Simulation summary

Compound  Symmetry  Case  Method  Remark  Result
ordered Mg0.5Zn0.5O  #115  (100) surface, 4.9 Å thick film  HSE  -  mean nearest-neighbor separation 1.896 Å; distance between the top and bottom atomic planes of the slab 3.252 Å; smallest interatomic separation 1.862 Å
PtAg2  -  (10-11) film, about 11 Å thick ({511} on the underlying cubic axes), with Cu for the outermost Ag  GGA-PBEsol  -  mean nearest-neighbor separation 2.673 Å; thickness excluding van der Waals radii 10.11 Å; substituent–host nearest-neighbor distance in the film 2.565 Å
C1 Ti1 V2  #63  (010) surface, 13.0 Å thick film  r²SCAN  -  mean nearest-neighbor separation 2.221 Å; distance between the top and bottom atomic planes of the slab 11.99 Å; smallest interatomic separation 2.160 Å
Cu2 In2 Sn1  #15  (001) surface, 8.6 Å thick film  GGA-PBEsol  -  mean nearest-neighbor separation 2.536 Å; distance between the top and bottom atomic planes of the slab 7.697 Å; smallest interatomic separation 2.369 Å
lithium superoxide  #61  (100) surface, 7.7 Å thick film  GGA-PBEsol  -  mean nearest-neighbor separation 1.543 Å; distance between the top and bottom atomic planes of the slab 6.508 Å; smallest interatomic separation 1.306 Å
Zr4N5  I4/m  (100) surface, 14.4 Å film  r²SCAN  -  mean nearest-neighbor separation 2.119 Å; distance between the top and bottom atomic planes of the slab 13.75 Å; smallest interatomic separation 1.978 Å
Nb4AlSiC2  P-6m2  (11-20) surface, 4.7 Å film  r²SCAN  -  mean nearest-neighbor separation 2.243 Å; distance between the top and bottom atomic planes of the slab 3.412 Å; smallest interatomic separation 2.050 Å
La2 Pd1 Rh2  -  slab cut parallel to the (100) plane, about 9 Å thick, orientation given in the ordered crystal's axes, with lutetium in place of the outermost lanthanum  GGA-PBEsol  -  mean nearest-neighbor separation 2.689 Å; thickness excluding van der Waals radii 7.064 Å; substituent–host nearest-neighbor distance in the film 2.747 Å
NbMoSe3Te  Pmn21  sheet, 3 layers  r2SCAN+D3(BJ)  -  mean nearest-neighbor separation 2.584 Å; thickness excluding van der Waals radii 16.77 Å; mean interlayer distance 6.607 Å
C1 N2 O3 Ti6  #12  (100) surface, 12.8 Å thick film  r²SCAN  -  mean nearest-neighbor separation 2.080 Å; distance between the top and bottom atomic planes of the slab 10.95 Å; smallest interatomic separation 2.021 Å
Al2 Ir2 Ni1 Ru3  -  slab cut parallel to the (110) plane, about 8 Å thick, orientation given in the ordered crystal's axes, with copper in place of the outermost aluminum  GGA-PBEsol  -  mean nearest-neighbor separation 2.498 Å; thickness excluding van der Waals radii 5.777 Å; substituent–host nearest-neighbor distance in the film 2.444 Å
Pb6 Se5  #12  (010) surface, 12.6 Å thick film  r²SCAN  -  mean nearest-neighbor separation 2.884 Å; distance between the top and bottom atomic planes of the slab 10.84 Å; smallest interatomic separation 2.860 Å
Ni5 Si2  #66  (110) surface, 10.0 Å thick film  r²SCAN  -  mean nearest-neighbor separation 2.291 Å; distance between the top and bottom atomic planes of the slab 9.039 Å; smallest interatomic separation 2.237 Å
Mn4FePtNi4  P4mm  (110) surface, 6.1 Å film  GGA-PBEsol  -  mean nearest-neighbor separation 2.433 Å; distance between the top and bottom atomic planes of the slab 4.282 Å; smallest interatomic separation 2.364 Å
Ge1 O4 Ti1  #119  (100) surface, 3.7 Å thick film  r²SCAN  -  mean nearest-neighbor separation 1.824 Å; distance between the top and bottom atomic planes of the slab 2.991 Å; smallest interatomic separation 1.794 Å
Al1 Cu3 Pt4  #12  (100) surface, 7.9 Å thick film  r²SCAN  -  mean nearest-neighbor separation 2.566 Å; distance between the top and bottom atomic planes of the slab 6.107 Å; smallest interatomic separation 2.512 Å
Sn1 Zr8  #139  (110) surface, 13.6 Å thick film  r²SCAN  -  mean nearest-neighbor separation 3.091 Å; distance between the top and bottom atomic planes of the slab 11.26 Å; smallest interatomic separation 3.045 Å
thallium astatide  #225  (001) surface, 14.0 Å thick film  HSE  -  mean nearest-neighbor separation 3.460 Å; distance between the top and bottom atomic planes of the slab 10.68 Å; smallest interatomic separation 3.440 Å
SrPb2Te3  P-3m1  (11-20) surface, 11.5 Å film  HSE  -  mean nearest-neighbor separation 3.159 Å; distance between the top and bottom atomic planes of the slab 9.365 Å; smallest interatomic separation 3.065 Å
Al2 W1 Zn1  #119  (100) surface, 9.2 Å thick film  r²SCAN  -  mean nearest-neighbor separation 2.599 Å; distance between the top and bottom atomic planes of the slab 7.556 Å; smallest interatomic separation 2.554 Å
Cu1 Ga1 S1 Te1  #9  (010) surface, 8.0 Å thick film  HSE  -  mean nearest-neighbor separation 2.329 Å; distance between the top and bottom atomic planes of the slab 6.553 Å; smallest interatomic separation 2.165 Å
Co2 Nb1 Sc1  #123  (110) surface, 4.3 Å thick film  GGA-PBEsol  -  mean nearest-neighbor separation 2.401 Å; distance between the top and bottom atomic planes of the slab 2.360 Å; smallest interatomic separation 2.331 Å
Ag2In  Cmcm  (001) surface, 7.2 Å film  r²SCAN  -  mean nearest-neighbor separation 2.944 Å; distance between the top and bottom atomic planes of the slab 5.329 Å; smallest interatomic separation 2.932 Å
Fe2 V1 W1  #123  (110) surface, 3.9 Å thick film  GGA-PBEsol  doubtful  mean nearest-neighbor separation 2.349 Å; distance between the top and bottom atomic planes of the slab 2.460 Å; smallest interatomic separation 2.308 Å
Al1 Cu2 Pt1  #12  (010) surface, 5.5 Å thick film  r²SCAN  -  mean nearest-neighbor separation 2.458 Å; distance between the top and bottom atomic planes of the slab 4.184 Å; smallest interatomic separation 2.413 Å
Ni5 Pt3  #123  (110) surface, 5.6 Å thick film  GGA-PBEsol  -  mean nearest-neighbor separation 2.465 Å; distance between the top and bottom atomic planes of the slab 3.777 Å; smallest interatomic separation 2.367 Å
TaPd  P4/mmm  (110) surface, 7.9 Å film  r²SCAN  -  mean nearest-neighbor separation 2.738 Å; distance between the top and bottom atomic planes of the slab 5.795 Å; smallest interatomic separation 2.732 Å
Mo1 N4 Ti4  #87  (001) surface, 8.4 Å thick film  r²SCAN  -  mean nearest-neighbor separation 2.038 Å; distance between the top and bottom atomic planes of the slab 6.481 Å; smallest interatomic separation 1.997 Å
La2PdAgGe2  P-6m2  (11-20) surface, 6.6 Å film  r²SCAN  -  mean nearest-neighbor separation 2.711 Å; distance between the top and bottom atomic planes of the slab 4.838 Å; smallest interatomic separation 2.505 Å
Cu1 Hf6 Zn5  #71  (001) surface, 20.7 Å thick film  r²SCAN  -  mean nearest-neighbor separation 2.807 Å; distance between the top and bottom atomic planes of the slab 18.69 Å; smallest interatomic separation 2.738 Å
Fe1 Hf6 Ni1  #139  (100) surface, 6.7 Å thick film  r²SCAN  -  mean nearest-neighbor separation 2.714 Å; distance between the top and bottom atomic planes of the slab 4.422 Å; smallest interatomic separation 2.577 Å
Al1 Ba2 P1 Pt6  #166  (11-20) surface, 9.8 Å thick film  r²SCAN  -  mean nearest-neighbor separation 2.562 Å; distance between the top and bottom atomic planes of the slab 8.990 Å; smallest interatomic separation 2.329 Å